Simulation summary

Within HSEsol, cubic perovskite CaCl3Cs (+3% biaxial strain in the (110) plane, other dimensions held) is found to have a theoretical smallest direct gap of 6.450 eV.

orthorhombic HfO4Zr (#65) was studied in LDA, where its theoretical smallest direct gap equals 3.480 eV.